Calculated properties

Task: estimate the DFT (PBEsol) result for CoMgSn [No. 129] (remark: without LO-TO splitting).
Answer: highest Γ-point phonon frequency 268 cm^-1

Task: estimate the PET-OMat-S+D3(BJ) (machine-learned potential) result for C28H30O2S2 [No. 2] (remark: without LO-TO splitting).
Answer: highest Γ-point phonon frequency 3110 cm^-1

Task: estimate the MACE-MPA-0 (machine-learned potential) result for Ti8V [No. 139] (remark: without LO-TO splitting).
Answer: highest Γ-point phonon frequency 172 cm^-1

Q: What does PET-MAD-S 1.6 (machine-learned potential) give for Cd2Hg6S5Te3 [No. 156] (remark: without LO-TO splitting)?
A: The highest Γ-point phonon frequency is 279 cm^-1.

Q: What does PET-OMat-S (machine-learned potential) give for C3Sn2Ta5 [No. 166] (remark: without LO-TO splitting)?
A: The highest Γ-point phonon frequency is 637 cm^-1.

Q: What does PET-OMat-S (machine-learned potential) give for Hg2Mg2SeTe3 [No. 156] (remark: without LO-TO splitting)?
A: The highest Γ-point phonon frequency is 260 cm^-1.

Task: estimate the MACE-MPA-0 (machine-learned potential) result for AlMn8Ti3 [No. 156] (remark: without LO-TO splitting).
Answer: highest Γ-point phonon frequency 284 cm^-1

Task: estimate the PET-OMAD-S (machine-learned potential) result for AgCuHgS4Sn [No. 82] (remark: without LO-TO splitting).
Answer: highest Γ-point phonon frequency 324 cm^-1

Task: estimate the SevenNet-0 (machine-learned potential) result for GeOTi3 [No. 221] (remark: without LO-TO splitting).
Answer: highest Γ-point phonon frequency 436 cm^-1

Q: What does PET-OMat-S+D3(BJ) (machine-learned potential) give for Al2TeSe [P-6m2] (remark: without LO-TO splitting)?
A: The highest Γ-point phonon frequency is 447 cm^-1.

Q: What does SevenNet-0+D3(BJ) (machine-learned potential) give for ZnSnN2 [P21/c] (remark: without LO-TO splitting)?
A: The highest Γ-point phonon frequency is 637 cm^-1.

Q: What does MACE-MPA-0 (machine-learned potential) give for As2BaO6Sr [No. 8] (remark: without LO-TO splitting)?
A: The highest Γ-point phonon frequency is 739 cm^-1.

Q: What does AM05 give for HfGeO4 [I-4m2] (remark: without LO-TO splitting)?
A: The highest Γ-point phonon frequency is 735 cm^-1.

Task: estimate the DFT-LDA result for Cs3FPo [No. 221] (remark: without LO-TO splitting).
Answer: highest Γ-point phonon frequency 185 cm^-1

Task: estimate the PET-OMat-S (machine-learned potential) result for Au4In3Y2 [No. 164] (remark: without LO-TO splitting).
Answer: highest Γ-point phonon frequency 137 cm^-1

Q: What does EAM (force field) give for Co4PdPt [No. 156] (remark: without LO-TO splitting)?
A: The highest Γ-point phonon frequency is 309 cm^-1.

Q: What does HSE06 hybrid DFT give for Au2NiSn [No. 129] (remark: doubtful: it relaxed to a cell whose proportions differ from the given one's by over 8%; without LO-TO splitting)?
A: The highest Γ-point phonon frequency is 189 cm^-1.

Task: estimate the SevenNet-l3i5 (machine-learned potential) result for As2Li3Lu [No. 164] (remark: without LO-TO splitting).
Answer: highest Γ-point phonon frequency 400 cm^-1

Q: What does PET-MAD-S 1.6 (machine-learned potential) give for BCl4Na [No. 63] (remark: without LO-TO splitting)?
A: The highest Γ-point phonon frequency is 683 cm^-1.

Q: What does r2SCAN+D3(BJ) give for C12H10N2Te2 [No. 1] (at 3 GPa) (remark: without LO-TO splitting)?
A: The highest Γ-point phonon frequency is 3158 cm^-1.

Q: What does r2SCAN meta-GGA give for In3P2As [I-4m2] (remark: without LO-TO splitting)?
A: The highest Γ-point phonon frequency is 322 cm^-1.

Task: estimate the DFT (PBEsol) result for Cl6CrNa3 [No. 163] (remark: without LO-TO splitting).
Answer: highest Γ-point phonon frequency 348 cm^-1

Task: estimate the MACE-MPA-0+D3(BJ) (machine-learned potential) result for Br3HSi [No. 173] (remark: without LO-TO splitting).
Answer: highest Γ-point phonon frequency 2320 cm^-1

Task: estimate the DFT (PBEsol) result for Nb2CoCu [I4/mmm] (remark: without LO-TO splitting).
Answer: highest Γ-point phonon frequency 250 cm^-1

Q: What does DFT (PBEsol) give for Li2NbSe4V [No. 187] (remark: without LO-TO splitting)?
A: The highest Γ-point phonon frequency is 398 cm^-1.

Task: estimate the PET-OMat-S (machine-learned potential) result for ordered Nb2W2.5Mo0.5 [No. 123] (remark: without LO-TO splitting).
Answer: highest Γ-point phonon frequency 258 cm^-1

Task: estimate the PET-OMAD-S (machine-learned potential) result for CuLiSnTe3 [No. 11] (remark: without LO-TO splitting).
Answer: highest Γ-point phonon frequency 244 cm^-1

Task: estimate the DFT (PBEsol) result for Co2Fe2Ga [No. 166] (remark: without LO-TO splitting).
Answer: highest Γ-point phonon frequency 281 cm^-1

Q: What does PET-MAD-S 1.6 (machine-learned potential) give for Au4PtZn4 [No. 139] (remark: without LO-TO splitting)?
A: The highest Γ-point phonon frequency is 167 cm^-1.

Q: What does PET-OMat-S (machine-learned potential) give for Nb5W4 [P-3m1] (remark: without LO-TO splitting)?
A: The highest Γ-point phonon frequency is 230 cm^-1.

Task: estimate the PET-OMAD-S (machine-learned potential) result for Ta4TiW5 [No. 123] (remark: without LO-TO splitting).
Answer: highest Γ-point phonon frequency 265 cm^-1

Q: What does DFT (PBEsol) give for BaCu2Rh3 [No. 191] (remark: without LO-TO splitting)?
A: The highest Γ-point phonon frequency is 276 cm^-1.